Rb in Im-3m by GGA-PBEsol => cell parameter a 5.565 angstrom; vs experiment: a = 5.63 Å (bcc)
InGa₅N₆ in P3m1, silicon replacing gallium (site 1 of 5), 20% Si-doped by GGA-PBE => cell parameter a 3.261 angstrom, c-axis length 16.05 angstrom, mean distance between the dopant and its 4 nearest neighbours 1.900 angstrom, relative change in volume per atom -0.928 %